First-principles data

Calculations on a Cl atom (bonded to Si; Cl-Si 2.03 Å) of intact adsorbed Si2Cl6 on bare, unpassivated (10-10) GaN (surface concentration Γ = 1.01 nm⁻²) with HSE06 ΔSCF on r2SCAN+rVV10 geometries (remark: its lab check passed, but had no case like this; partly dissociated, with a bond stretched by over 18%; at best metastable, as a reacted form is lower) yield a binding energy E_b of the chlorine 2p3/2 level with respect to the vacuum level of the surface without adsorbates (calibrated to one measured line) of 205.26 eV.